Task: estimate the MS2 result for TiMoSi3C5 in P3m1.
Answer: mean density of states in a window of roughly ±0.2 eV centred on E_F 0.287 states/eV per atom

Task: estimate the r2SCAN result for WMo2 in Fd-3m.
Answer: mean density of states in a window of roughly ±0.2 eV centred on E_F 1.204 states/eV per atom

Task: estimate the PBEsol result for tetra-auricupride (CuAu).
Answer: mean density of states in a window of roughly ±0.2 eV centred on E_F 0.280 states/eV per atom and average Fermi velocity 9.556 10⁵ m/s

Task: estimate the HSE06 result for Ir4Ni intermetallic in Immm.
Answer: mean density of states in a window of roughly ±0.2 eV centred on E_F 0.762 states/eV per atom, VRH shear modulus G 197.8 GPa, E_Hill 502.0 GPa, VRH Poisson's ratio 0.269, v_L (polycrystal) 5.514 km s⁻¹ and transverse wave speed c_T in a polycrystalline solid 3.101 km s⁻¹

Q: What does HSE06 give for HgCu2Sr2O2Se2 in I4/mmm?
A: The mean density of states in a window of roughly ±0.2 eV centred on E_F is 0.035 states/eV per atom, the VRH shear modulus G is 24.87 GPa, the E_Hill is 66.62 GPa, the elastic tensor component C11 is 140.4 GPa, the elastic tensor component C12 is 75.41 GPa and the elastic tensor component C13 is 37.72 GPa.

Q: What does optB88-vdW give for Ga3InAs2Sb2 in R3m?
A: The mean density of states in a window of roughly ±0.2 eV centred on E_F is 0.039 states/eV per atom.

Q: What does SCAN give for Ti3AlC (titanium aluminum carbide) in Pm-3m?
A: The mean density of states in a window of roughly ±0.2 eV centred on E_F is 0.558 states/eV per atom.

Q: What does HISS give for WRh5 intermetallic in P-62m?
A: The mean density of states in a window of roughly ±0.2 eV centred on E_F is 0.623 states/eV per atom.

Task: estimate the r2SCAN result for La2Ge2Se in R-3m (at 6 GPa).
Answer: mean density of states in a window of roughly ±0.2 eV centred on E_F 0.323 states/eV per atom

Task: estimate the MVS result for Hf6TeSe3 in Amm2 (+0.5% biaxial strain in the (001) plane).
Answer: mean density of states in a window of roughly ±0.2 eV centred on E_F 0.293 states/eV per atom

Task: estimate the r2SCAN result for Sr3In2SnGe (strontium indium tin germanide) in Imm2 (on the lattice of Sr3Al2SnGe).
Answer: mean density of states in a window of roughly ±0.2 eV centred on E_F 0.267 states/eV per atom

Task: estimate the GW (G₀W₀@PBE) result for VCo3 intermetallic in Pm-3m.
Answer: mean density of states in a window of roughly ±0.2 eV centred on E_F 0.652 states/eV per atom and average Fermi velocity 2.871 10⁵ m/s

Task: estimate the LDA+SOC result for Al2Si (aluminum silicide) in P4/nmm (on the lattice of Mg2Si).
Answer: mean density of states in a window of roughly ±0.2 eV centred on E_F 0.521 states/eV per atom

Task: estimate the PBEsol+D3(BJ) result for SnGaZn2Cd4La2 in C222.
Answer: mean density of states in a window of roughly ±0.2 eV centred on E_F 0.393 states/eV per atom

Q: What does LDA give for Ti2TaNb3 in P3m1?
A: The mean density of states in a window of roughly ±0.2 eV centred on E_F is 1.501 states/eV per atom.

Q: What does optB86b-vdW give for Ba2IrBiO6 (barium iridium bismuth oxide) in P-1?
A: The mean density of states in a window of roughly ±0.2 eV centred on E_F is 0.474 states/eV per atom, the spin polarisation in the vicinity of the Fermi level is -70.69 % and the largest atomic spin magnetic moment is 1.093 μB.

Q: What does HSE06 give for AgCuAl6 in P4/mmm?
A: The mean density of states in a window of roughly ±0.2 eV centred on E_F is 0.286 states/eV per atom.

Q: What does SCAN give for SrTl intermetallic in Pm-3m?
A: The mean density of states in a window of roughly ±0.2 eV centred on E_F is 0.526 states/eV per atom and the average Fermi velocity is 8.666 10⁵ m/s.

Q: What does r2SCAN give for Cr2Mn3Al intermetallic in P4/mmm (-1.5% biaxial strain in the (001) plane)?
A: The mean density of states in a window of roughly ±0.2 eV centred on E_F is 0.495 states/eV per atom, the energy difference ΔE with respect to the unstrained lattice is 8.724 meV/atom and the average of the two in-plane principal stresses (tension taken as positive) is -8.493 GPa.

Q: What does PBEsol give for Al2Rh intermetallic in Pmmm?
A: The mean density of states in a window of roughly ±0.2 eV centred on E_F is 0.293 states/eV per atom, the intraband plasma frequency ω_p (isotropic average) is 4.987 eV and the ρ × λ (directional average) is 13.81 10⁻¹⁶ Ω m².

Q: What does r2SCAN+SOC give for Zr2Mg intermetallic in I4/mmm?
A: The mean density of states in a window of roughly ±0.2 eV centred on E_F is 0.741 states/eV per atom and the average Fermi velocity is 3.271 10⁵ m/s.

Task: estimate the r2SCAN result for La2SbO2 in I4/mmm.
Answer: mean density of states in a window of roughly ±0.2 eV centred on E_F 0.168 states/eV per atom

Q: What does HSE06 give for TiCu2Ir intermetallic in Pmm2?
A: The mean density of states in a window of roughly ±0.2 eV centred on E_F is 0.368 states/eV per atom and the average Fermi velocity is 4.969 10⁵ m/s.

Q: What does BEEF-vdW give for HfZr2Cu intermetallic in P4/mmm?
A: The mean density of states in a window of roughly ±0.2 eV centred on E_F is 0.842 states/eV per atom and the average Fermi velocity is 2.750 10⁵ m/s.

Task: estimate the PBEsol result for SrLaO4 (strontium lanthanum oxide) in Cm (+2.25% biaxial strain in the (100) plane, other dimensions held) (remark: doubtful: the average over energy may be far from the value at the Fermi level itself, and can even change the other way).
Answer: mean density of states in a window of roughly ±0.2 eV centred on E_F 1.101 states/eV per atom

Task: estimate the GFN1-xTB (tight binding) result for Si3C2 in Cm (+1.6% biaxial strain in the (001) plane, other dimensions held).
Answer: mean density of states in a window of roughly ±0.2 eV centred on E_F 0.227 states/eV per atom, energy difference ΔE with respect to the unstrained lattice 2.225 meV/atom and average of the two in-plane principal stresses (tension taken as positive) 1.891 GPa

Q: What does r2SCAN give for Fe2Co intermetallic in P-3m1 (-3% biaxial strain in the (0001) plane)?
A: The mean density of states in a window of roughly ±0.2 eV centred on E_F is 0.299 states/eV per atom, the spin polarisation in the vicinity of the Fermi level is -19.50 %, the largest atomic spin magnetic moment is 2.928 μB, the energy difference ΔE with respect to the unstrained lattice is 29.67 meV/atom and the average of the two in-plane principal stresses (tension taken as positive) is -14.81 GPa.

Q: What does PBEsol give for LaAuZnAl2 intermetallic in I-4m2?
A: The mean density of states in a window of roughly ±0.2 eV centred on E_F is 0.409 states/eV per atom, the intraband plasma frequency ω_p (isotropic average) is 5.219 eV, the bare in-plane plasma frequency ω_p,ab is 5.050 eV, the Drude plasma energy ħω_p along the c axis is 5.542 eV, the ρ × λ (directional average) is 13.96 10⁻¹⁶ Ω m² and the product of resistivity and electron mean free path in the ab plane is 15.24 10⁻¹⁶ Ω m².

Q: What does r2SCAN give for SrMgAg2Zn2 intermetallic in P-3m1?
A: The mean density of states in a window of roughly ±0.2 eV centred on E_F is 0.399 states/eV per atom, the intraband plasma frequency ω_p (isotropic average) is 6.043 eV, the bare in-plane plasma frequency ω_p,ab is 6.849 eV, the Drude plasma energy ħω_p along the c axis is 3.965 eV, the ρ × λ (directional average) is 12.30 10⁻¹⁶ Ω m² and the product of resistivity and electron mean free path in the ab plane is 9.875 10⁻¹⁶ Ω m².

Q: What does HSE06 give for Ni4GaAs3 (nickel gallium arsenide) in P-6m2?
A: The mean density of states in a window of roughly ±0.2 eV centred on E_F is 0.319 states/eV per atom.

Task: estimate the r2SCAN result for Nb4PdAg intermetallic in Cmmm (on the lattice of Zr4PdAg).
Answer: mean density of states in a window of roughly ±0.2 eV centred on E_F 1.809 states/eV per atom

Task: estimate the LDA result for Nb3Mo3Al2 intermetallic in Pmm2.
Answer: mean density of states in a window of roughly ±0.2 eV centred on E_F 0.955 states/eV per atom